Within r²SCAN on r²SCAN+rVV10 geometries, a surface Al atom (bonded to 3 N, and to C of the adsorbate; 1.8 Å below the adsorbate-free surface's top heavy atom) beside reacted ZnEt2 (split into C2H5Zn (on F) and C2H5 (on Al)) on AlN(0001) with 0.75 F per top-layer Al atom (at a coverage of 1.00/nm²) (remark: the slab has an unscreened polarization field; other products may be lower) is found to have a net Bader charge of the aluminum atom in the ground state of 2.40 e and a QTAIM charge of Al in the presence of the core hole, including the hole's charge of 2.57 e. Within LDA on r²SCAN+rVV10 geometries, a short-circuited TiN(111)/Al0.67Sc0.33N(0001)/TiN(111) capacitor with a wurtzite film and Ti-terminated electrodes (8 cation planes thick, ordered alloy with zigzag chains of the rarer cation, rock-salt TiN strained to fit the film, single domain, with 1/3 F added for each outermost cation at its top interface, at the top electrode) (remark: the same calculation in r2SCAN+rVV10 missed its lab check; the electrode is strained by up to 5.6%; an interface reacted; a band edge is near the Fermi level in r2SCAN+rVV10, so carriers may spill into the film; includes any change in the interface's bonding) is found to have a switching-induced shift of the electron injection barrier (P away from minus toward the electrode) of -0.88 eV. Within optB86b-vdW on r²SCAN geometries, bismuth diffusing by the vacancy mechanism in TiAl3 in I4/mmm (Al-site species + V_Al pair, chemical-potential range cut off by elemental precipitation or spontaneous vacancies, stability against other compounds not imposed) (remark: the same calculation in r2SCAN missed its lab check; an upper bound; diffusion in real samples may be far faster) is found to have an activation energy of diffusion with equilibrium vacancies, Ti-rich of 2.31 eV and an activation energy of diffusion with equilibrium vacancies, Al-rich of 2.85 eV. Within HSE06 on r²SCAN geometries, an Ru atom dissolved interstitially in amorphous La2Hf2O7 (in charge state +3, EF = (E_VBM + E_CBM)/2, averaged over the most favourable site per cell) (remark: not checked against measurements; a learned potential made the glass; the glass settled further in some cells) is found to have a solution energy referenced to the isolated Ru atom of -2.65 eV.